First-principles data

At the r²SCAN level, ZrCuSi (space group P63/mmc) shows a crystal density of 6.412 g/cm³, a mean NN distance of 2.487 Å, a cell length a of 3.971 Å, a unit cell dimension c of 6.937 Å and an avg. NN distance at the Zr site (12 neighbors) of 2.875 Å.